{"compound": "PuPbLiO5", "space_group": "C2/c", "method": "r2SCAN", "nearest neighbours (Pu–O) [Å]": 1.86, "nearest neighbours (Li–O) [Å]": 1.99, "nearest neighbours (Pb–O) [Å]": 2.31}
{"compound": "Mo5Hf", "space_group": "Cmmm", "method": "r2SCAN", "volume [Å³ per atom]": 16}
{"compound": "NiFe2S4", "space_group": "Fd-3m", "method": "r2SCAN", "mean Bader charge (Ni) [e]": 0.54, "mean Bader charge (Fe) [e]": 1.00, "mean Bader charge (S) [e]": -0.63}
{"compound": "YAgBi2", "space_group": "P4/nmm", "method": "r²SCAN+rVV10", "states at the Fermi level [per eV per atom]": 0.36}
{"compound": "Zn2Rh3Co", "space_group": "P4/mmm", "method": "r²SCAN + spin-orbit coupling", "orbital moments (spins along c, Co) [μB]": 0.075, "orbital moments (spins along a, Co) [μB]": 0.070}
{"compound": "Cd2PdLa", "space_group": "Cmcm", "method": "r2SCAN", "states at the Fermi level [per eV per atom]": 0.41}
{"compound": "PuNi2O6", "space_group": "Pnnm", "method": "HSE06", "computed gap of one spin [eV]": 3.46}
{"compound": "SrIrV2O8", "space_group": "P-3m1", "method": "r2SCAN", "electrons per atom (filled shells, Ir 5d)": 6.5, "band centre from the Fermi level (filled shells, Ir 5d) [eV]": -3.77, "electrons per atom (filled shells, V 3d)": 3.0, "band centre from the Fermi level (filled shells, V 3d) [eV]": -4.38, "electrons per atom (filled shells, O 2p)": 4.8, "band centre from the Fermi level (filled shells, O 2p) [eV]": -3.79}
{"compound": "TlScSnF6", "space_group": "P3", "method": "r²SCAN + spin-orbit coupling", "valence spin splitting [meV]": 4, "conduction spin splitting [meV]": 150}
{"compound": "CrMnNa2Se4", "space_group": "P2/m", "method": "r2SCAN", "nearest neighbours (Cr–Se) [Å]": 2.56, "nearest neighbours (Mn–Se) [Å]": 2.61, "nearest neighbours (Na–Se) [Å]": 2.95}
{"compound": "Sn3AuCu", "space_group": "P-1", "method": "r2SCAN", "states at the Fermi level per eV per atom of its element (Cu 3d)": 0.094, "states at the Fermi level per eV per atom of its element (Au 5d)": 0.094, "states at the Fermi level per eV per atom of its element (Sn 5s)": 0.097, "states at the Fermi level per eV per atom of its element (Sn 5p)": 0.44}
{"compound": "Pu3NaK4O12", "space_group": "Im-3m", "method": "r²SCAN shifted to the HSE06 gap", "refractive index at long wavelengths": 2.09, "electronic permittivity": 4.36, "refractive index at 589 nm": 2.22, "onset of direct absorption at 1 per μm [eV]": 2.63, "computed onset above band gap [eV]": 0.32, "onset of direct absorption at 10 per μm [eV]": 3.03}
{"compound": "ZnNiMoO(PO4)2", "space_group": "Pnma", "method": "r²SCAN+U", "nearest neighbours (P–O) [Å]": 1.52, "nearest neighbours (Mo–O) [Å]": 1.91, "nearest neighbours (Zn–O) [Å]": 2.00, "nearest neighbours (Ni–O) [Å]": 2.04}
{"compound": "Sr2GaSn2", "space_group": "C2/m", "method": "r2SCAN", "mean Bader charge (Sr) [e]": 1.33, "mean Bader charge (Ga) [e]": -0.44, "mean Bader charge (Sn) [e]": -1.11}
{"compound": "Au5InSi", "space_group": "P4/mmm", "method": "r2SCAN", "plasma frequency [eV]": 7.25, "rms Fermi velocity [×10⁵ m/s]": 11.2, "resistivity times mean free path [×10⁻¹⁶ Ω m²]": 10.8, "lowest plasma frequency [eV]": 6.89, "highest plasma frequency [eV]": 7.43, "resistivity times mean free path along best axis [×10⁻¹⁶ Ω m²]": 10.3}
{"compound": "MgCoP", "space_group": "P4/nmm", "method": "r2SCAN", "reflectance (450 nm) [%]": 38, "reflectance (550 nm) [%]": 33, "reflectance (633 nm) [%]": 40, "reflectance (650 nm) [%]": 42}